Calculated properties

Crystal	Functional	Remark	Reaction energy (each species adsorbed separately) [eV]
the reaction Mo(Cp)* → Mo* + (Cp)* on Si-terminated hexagonal MoSi2(10-11)	RPBE//rev-vdW-DF2	this method puts whole depositions too far uphill	2.24
the reaction Mo(CO)* → Mo* + CO* on Si-terminated Mo3Si(110)	r2SCAN+rVV10//rev-vdW-DF2	this method puts whole depositions too far uphill	0.14